{"formula": "tetragonal Bi2PdO4", "sg": "P4/ncc", "case": "(001) surface", "xc": "r2SCAN", "ionization potential (IP) [eV]": 4.57}
{"formula": "triclinic La8Sc7SbO24", "sg": "P-1", "case": "(201) surface", "xc": "r2SCAN", "ionization potential (IP) [eV]": 5.17}
{"formula": "monoclinic Sr2MgWO6", "sg": "C2/m", "case": "(31-1) surface", "xc": "r2SCAN", "ionization potential (IP) [eV]": 6.03}
{"formula": "LiSrSb", "sg": "Pnma", "case": "(210) surface", "xc": "r2SCAN", "ionization potential (IP) [eV]": 4.00}
{"formula": "fairfieldite (Ca2Mn(PO4)2·2H2O)", "case": "(001) surface", "xc": "r2SCAN+U+rVV10", "ionization potential (IP) [eV]": 6.04}
{"formula": "orthorhombic YMoO3", "sg": "Pnma", "case": "(121) surface", "xc": "r2SCAN", "ionization potential (IP) [eV]": 3.45}
{"formula": "trigonal SrSiTeO6", "sg": "P312", "case": "(2-1-12) surface", "xc": "r2SCAN+rVV10", "ionization potential (IP) [eV]": 6.54}
{"formula": "Pr3HoO6", "sg": "Ia-3", "case": "(111) surface", "xc": "r2SCAN", "remark": "4f levels left out", "ionization potential (IP) [eV]": 5.24}
{"formula": "tetragonal AgAlSiSe4", "sg": "I-4", "case": "(100) surface", "xc": "r2SCAN+rVV10", "ionization potential (IP) [eV]": 6.12}
{"formula": "monoclinic Ba3Pb2S7", "sg": "P21/c", "case": "(001) surface", "xc": "r2SCAN+rVV10", "ionization potential (IP) [eV]": 4.65}
{"formula": "tetragonal Rb2UO4", "sg": "I4/mmm", "case": "(001) surface", "xc": "r2SCAN+rVV10", "ionization potential (IP) [eV]": 3.76}
{"formula": "monoclinic Zn2Sn3O8", "sg": "C2/m", "case": "(100) surface", "xc": "r2SCAN", "ionization potential (IP) [eV]": 7.41}
{"formula": "zinc-blende AlP", "sg": "F-43m", "case": "(110) surface", "xc": "r2SCAN+rVV10", "ionization potential (IP) [eV]": 5.96}
{"formula": "MgGeO3", "sg": "Pbca", "case": "(021) surface", "xc": "r2SCAN", "ionization potential (IP) [eV]": 7.30}
{"formula": "Rb2Pt(CN)4", "sg": "P21/c", "case": "(10-4) surface", "xc": "r2SCAN+rVV10", "ionization potential (IP) [eV]": 6.87}
{"formula": "tetragonal BaAu2O4", "sg": "I41/a", "case": "(101) surface", "xc": "r2SCAN", "ionization potential (IP) [eV]": 4.14}
{"formula": "samarium gallium garnet (Sm3Ga5O12)", "case": "(110) surface", "xc": "r2SCAN", "remark": "4f levels left out", "ionization potential (IP) [eV]": 5.85}
{"formula": "CuAl3As2Se2", "sg": "P-4m2", "case": "(001) surface", "xc": "r2SCAN", "ionization potential (IP) [eV]": 6.00}
{"formula": "o-CsCu5S3", "case": "(001) surface", "xc": "r2SCAN", "ionization potential (IP) [eV]": 2.18}
{"formula": "monoclinic SiSe2", "sg": "P21/c", "case": "(100) surface", "xc": "r2SCAN+rVV10", "ionization potential (IP) [eV]": 6.10}
{"formula": "orthorhombic GaOF", "sg": "Pnma", "case": "(100) surface", "xc": "r2SCAN", "ionization potential (IP) [eV]": 8.35}
{"formula": "scheelite-type CaZnF4", "case": "(001) surface", "xc": "r2SCAN", "ionization potential (IP) [eV]": 8.61}
{"formula": "monoclinic Bi2Si2O7", "sg": "C2/m", "case": "(010) surface", "xc": "r2SCAN", "ionization potential (IP) [eV]": 5.73}
{"formula": "LiIn(CN2)2", "sg": "Pbcn", "case": "(001) surface", "xc": "r2SCAN", "ionization potential (IP) [eV]": 6.33}
{"formula": "tetragonal AlSbO4", "sg": "I41md", "case": "(100) surface", "xc": "r2SCAN", "ionization potential (IP) [eV]": 7.95}
{"formula": "beta-GaAlO3", "case": "(11-2) surface", "xc": "r2SCAN+rVV10", "ionization potential (IP) [eV]": 6.95}
{"formula": "rhombohedral CrGeTe3", "sg": "R-3", "case": "(0001) surface", "xc": "r2SCAN+rVV10", "ionization potential (IP) [eV]": 5.24}
{"formula": "Ag2GaAlO4", "sg": "P2/m", "case": "(11-1) surface", "xc": "r2SCAN", "ionization potential (IP) [eV]": 5.37}
{"formula": "tetragonal HfSeI", "sg": "P42/mmc", "case": "(001) surface", "xc": "r2SCAN", "ionization potential (IP) [eV]": 4.38}
{"formula": "trigonal HgCd2Te3", "sg": "P3m1", "case": "(11-20) surface", "xc": "r2SCAN+rVV10", "ionization potential (IP) [eV]": 5.34}
{"formula": "monoclinic SrNb2O6", "sg": "P21/c", "case": "(012) surface", "xc": "r2SCAN", "ionization potential (IP) [eV]": 6.07}
{"formula": "monoclinic YCuTe2", "sg": "P2/m", "case": "(100) surface", "xc": "r2SCAN+rVV10", "ionization potential (IP) [eV]": 5.03}